Calculations on a Mo atom (bonded to 2 O and 2 Cl, and to 2 O of the surface) of intact adsorbed MoO2Cl2 on AlN (10-10) face with all top aluminum sites singly occupied by OH and all top nitrogen sites singly occupied by hydrogen (adsorption density 1.08 nm⁻²) with r2SCAN ΔSCF on r2SCAN+rVV10 geometries (remark: its lab check passed, but had no case like this; the surface is metastable, as it has a lower form; its calibration, in a metal, may not carry over; less sure, as electrons probably drifted into a level that the hole pulls down; functionals disagree widely; less sure for a transition metal in a compound) yield a Mo 3d5/2 core ionization energy (relative to the vacuum level of the surface with no adsorbate, calibrated using one experimental peak) of 237.37 eV.
With BEEF-vdW on rev-vdW-DF2 geometries, we obtain for an ordered monolayer of the phosphonic acid C4H11O3P (R-PO(OH)2 → RPO3H* + ½ H2, R = butyl) on bare Re(0001) (3.81 molecules per nm², 1 per cell) (remark: not checked against measurements) a reaction energy per molecule relative to the uncoated surface and gas-phase molecules (negative = favorable) of -1.95 eV and a work function of the bare surface of 5.24 eV.
With transition-state theory on RPBE//r2SCAN+rVV10, we obtain for the reaction NH3(g) → NH2* + H* (dissociative adsorption; NH2 goes to the Ga atom and H to the N atom) at two bonded surface atoms (bare Ga and bare N) on clean GaN:Mg (10-10) (one Mg on the closest like outermost-layer site not bonded to the site of interest) (in-plane supercell area 1.32 nm²) (remark: r2SCAN+rVV10 missed its lab check on barriers; the adsorbed state is at another site) a log10 of the rate constant in s⁻¹ from the adsorbed state at 700 °C of 9.3, a log10 of the rate constant in s⁻¹ from the adsorbed state at 900 °C of 10.0 and a log10 of the rate constant in s⁻¹ from the adsorbed state at 1100 °C of 10.5.
Calculations on Zn(Ga)–Li(Ga) in monoclinic gallium oxide (charge 0, spin 1/2, on the Ga site with 4 O at a mean 1.84 Å and the Ga site with 4 O at a mean 1.84 Å, about C1 symmetry, nucleus: Zn with 4 O at 1.87 to 2.13 Å, part of the defect, 3.2 Å from the atom with the most spin) with r2SCAN on HSE06 geometries (remark: the isotropic part lacks core polarization) yield an isotropic hyperfine coupling constant of ⁶⁷Zn of -9.96 MHz and an axial hyperfine parameter b(⁶⁷Zn) (where A∥ = a + 2b) of -0.87 MHz.
With DFT-HSE06, we obtain for Mg(Al)–Hf(Al) in theta-alumina (charge -1, spin 1/2, on the Al site with 6 O at a mean 1.93 Å and the Al site with 6 O at a mean 1.93 Å, about C1 symmetry, nucleus: O with 3 Al at 1.78 to 1.83 Å, 3.18 Å from the atom with the most spin) an isotropic ¹⁷O hyperfine constant A_iso of -101 MHz, an electron–nuclear dipolar coupling constant T for ¹⁷O (A∥ = A_iso + 2T) of -9.39 MHz, an e²qQ/h for ¹⁷O of 3.52 MHz, an asymmetry parameter of the electric-field-gradient (EFG) tensor of 0.19, a net spin within the atom's Voronoi cell of 0.080 electrons and a site-projected net spin of s character (PAW sphere) of 0.011 electrons.
With PBEsol on HSE06 geometries, we obtain for a regular Si atom (as a self-trapping site) (charge -2; 1.4 Å into the amorphous SiO2 from the interface; nearest its centre are Si at 0.0 Å, O at 1.7 Å and O at 1.7 Å) in a stack of monoclinic-phase (001) HfO2 on top of a-SiO2 (remark: atoms' shifts narrowly missed their lab check; one small model of the interface; atoms move off their sites) an initial-state contribution to the defect-induced Si 2p binding-energy shift of an atom 0.0 Å from the defect's center of -1.69 eV, a defect-induced initial-state O 1s binding-energy shift for one atom 1.7 Å from the defect center (lower-valued of 2 site types at that distance) of -1.31 eV, an initial-state contribution to the defect-induced O 1s binding-energy shift ΔEB of an individual atom 1.7 Å from the defect center (algebraically higher of 2 distinct shifts at that distance) of -0.92 eV, an initial-state contribution to the defect-induced O 1s binding-energy shift of an atom 1.9 Å from the defect's center of -0.04 eV, a defect-induced initial-state Si 2p binding-energy shift for one atom 3.1 Å from the defect center (lower-valued of 2 site types at that distance) of -0.98 eV and an initial-state contribution to the defect-induced Si 2p binding-energy shift ΔEB of an individual atom 3.1 Å from the defect center (algebraically higher of 2 distinct shifts at that distance) of -0.92 eV.
Calculations on diffusion of the pair of substitutional S and a vacancy on Al sites in bulk CsCl-type NiAl with DFT-PBEsol (remark: not checked against measurements; the defect's lowest form includes an antisite, and might come apart) yield a migration energy (Em) of 2.18 eV.
With r2SCAN + T-matrix and Boltzmann transport, we obtain for the Y(Si) defect in 4H-silicon carbide [P6_3mc, hexagonal] (orientation-averaged, quasicubic silicon position in the 4H lattice, uncharged, 1 unpaired e⁻, defect conc. 1 x 10^20 cm^-3) (remark: this method missed its lab check; leaves out scattering by the defect's spin or reorientation; rough, as its electronic state depends on the k-points) a lattice thermal conductivity at 300 K with defect scattering from the mass difference only of 201 W m⁻¹ K⁻¹ and a lattice thermal conductivity κL at 300 K including only the force-constant perturbation of the defect of 165 W m⁻¹ K⁻¹.
With r2SCAN+rVV10, we obtain for an isolated Ni atom adsorbed at the B-type ledge of Rh(111) (triangular microfacet geometry) (remark: this method missed its lab check on barriers; the slab's magnetism may be an artefact) an activation energy for adatom hopping on the upper terrace of 0.181 eV, an activation energy for adatom hopping along the foot of the step of 0.445 eV, a descent saddle-point energy for the hop mechanism, relative to the upper-edge adsorption site of 0.643 eV, a Schwoebel barrier for hopping over the step edge (descent saddle less terrace saddle) of 0.490 eV, an Eex for descent of the step (from the upper edge) of 0.475 eV and an ES barrier for descent by exchange, E_saddle(step) − E_saddle(terrace) of 0.322 eV.
With DFT-HSE06, we obtain for the Zr(i) defect in monoclinic zirconia (overall spin moment 0 μB when the defect charge is +2, 1 μB when it is +1) (remark: a lower electronic state was found; such energies were too low in their lab check) a vertical photoluminescence energy for electron capture at charge +2 of 0.56 eV and a Franck-Condon photoionization energy for electron release from charge +1 of 2.00 eV.
With r2SCAN+rVV10//rev-vdW-DF2, we obtain for CH2N on the Al/Cu-terminated (101) facet of the θ phase of CuAl2 (remark: the same calculation in rev-vdW-DF2 missed its lab check) an E_form (ref. CH4(g), NH3(g), H2(g)) of 1.21 eV.
With r2SCAN on HSE06 geometries, we obtain for vanadium (V, which isn't a vacancy) on Ge's site in rutile GeO2 [P42/mnm] (charge -1, spin 1, about D2h symmetry, nucleus: O with 3 Ge at 1.87 to 1.92 Å, 3.94 Å from the atom with the most spin, mean of 8 alike) (remark: in a test radical the isotropic part was over 25% off the all-electron value) an isotropic ¹⁷O hyperfine constant A_iso of -0.76 MHz and an electron–nuclear dipolar coupling constant T for ¹⁷O (A∥ = A_iso + 2T) of -0.17 MHz.
With HSE06 on r2SCAN geometries, we obtain for an In atom (neighbours O at 2.11, 2.13, 2.17, 2.20, 2.28 and 2.44 Å; nearest metal Zn at 3.05 Å; 2.27 Å from the defect) at an O vacancy (charge +2; the missing O was bonded to 2 In and 2 Zn; nearest metals Zn at 2.1 Å, In at 2.2 Å, In at 2.3 Å, Zn at 2.5 Å and Ga at 2.7 Å) in amorphous InGaZnO4 generated with a cooling rate of 3 K/ps (remark: such values missed their lab check, which had only other elements; a learned potential made the glass; includes a lasting rearrangement of the glass; the sign means little, as η is near 1) a ¹¹⁵In NMR quadrupolar coupling parameter C_Q of 142 MHz and an EFG tensor asymmetry of 0.94.
With rev-vdW-DF2, we obtain for MoH2(NH3)Cp2 adsorbed on Mo/N-terminated β-Mo2N(001) (remark: an adsorbate's ring lies on the surface, and has nearly left its metal) a shortest bond between an Mo atom of the adsorbate and an Mo atom of the surface of 2.63 Å, a minimum adsorbate–surface C–Mo distance of 2.31 Å, a minimum adsorbate–surface H–Mo distance of 1.85 Å, a largest C-C bond length inside the adsorbate of 1.50 Å, a longest Mo-C bond length in the adsorbate of 2.63 Å and a longest Mo-H bond length in the adsorbate of 1.89 Å.
Calculations on an In atom (bonded to 4 O; 3.47 Å from the defect) at an O vacancy holding two H (charge 0; as two H on metals; the missing O was bonded to 3 In; nearest metals In at 1.8 Å, In at 2.2 Å, In at 2.3 Å, In at 3.1 Å and In at 3.3 Å) in amorphous In-Zn oxide (In:Zn = 5:1) with DFT-r2SCAN (remark: such values missed their lab check, which had only other elements; a learned potential made the glass; includes a lasting rearrangement of the glass) yield a ¹¹⁵In NMR quadrupolar coupling parameter C_Q of -253 MHz and an EFG tensor asymmetry of 0.74.
With rev-vdW-DF2, we obtain for an ordered monolayer of the phosphonic acid C11H25O3P (R-PO(OH)2 → RPO3H* + H*, R = undecyl, H* on a surface anion) on clean wurtzite ZnO(10-10) (2.98 molecules/nm², 1 per cell) (remark: this kind of calculation missed its lab check; such changes were mostly too negative) a Φ_coated − Φ_uncoated (step in E_vac at zero band bending) of -0.59 eV.